Computed values

Br₂FLa₂N (Ibam) / r²SCAN / nearest-neighbour La–N distance: 2.34 Å / nearest-neighbour La–F distance: 2.59 Å / nearest-neighbour La–Br distance: 3.24 Å
LiSr2PuO6 (P21/c) / r²SCAN / nearest-neighbour Pu–O distance: 1.99 Å / nearest-neighbour Li–O distance: 2.14 Å / nearest-neighbour Sr–O distance: 2.52 Å
Ag4In3Sn (Pmm2) / r²SCAN / shortest Ag–Ag distance: 2.83 Å / nearest-neighbour Ag–In distance: 2.83 Å / nearest-neighbour Ag–Sn distance: 2.85 Å
Tutton salt Cs₂Co(SO₄)₂·6H₂O / r2SCAN+U / nearest-neighbour H–O distance: 0.98 Å / nearest-neighbour S–O distance: 1.48 Å / nearest-neighbour Co–O distance: 2.08 Å / nearest-neighbour Cs–O distance: 3.05 Å
Ca3Au4In2 (C2/m) / r²SCAN / nearest-neighbour Au–In distance: 2.73 Å / nearest-neighbour Ca–Au distance: 3.06 Å
ordered YIn₀.₇₅Ga₀.₂₅ (P4/mmm) / r²SCAN / nearest-neighbour Y–Ga distance: 3.12 Å / nearest-neighbour Y–In distance: 3.24 Å
Br₅LaLiRb (C2/c) / r2SCAN+rVV10 / nearest-neighbour Li–Br distance: 2.50 Å / nearest-neighbour La–Br distance: 2.93 Å / nearest-neighbour Rb–Br distance: 3.35 Å
LaY2PuS4 (P2/m) / r²SCAN / nearest-neighbour Y–S distance: 2.75 Å / nearest-neighbour Pu–S distance: 2.86 Å / nearest-neighbour La–S distance: 2.90 Å
As₂F₇Rb (P1) / r²SCAN / nearest-neighbour As–F distance: 1.74 Å / nearest-neighbour Rb–F distance: 2.85 Å
Sc2HfNi4Ge4 (Immm) / r²SCAN / nearest-neighbour Ni–Ge distance: 2.38 Å / nearest-neighbour Hf–Ge distance: 2.76 Å / nearest-neighbour Sc–Ge distance: 2.78 Å
Ba₂F₆OOs (Cc) / r²SCAN / nearest-neighbour Os–O distance: 1.85 Å / nearest-neighbour Os–F distance: 2.00 Å / nearest-neighbour Ba–F distance: 2.61 Å
NiCo2SiO4 (Cm) / r2SCAN+U / nearest-neighbour Si–O distance: 1.62 Å / nearest-neighbour Ni–O distance: 1.94 Å / nearest-neighbour Co–O distance: 2.03 Å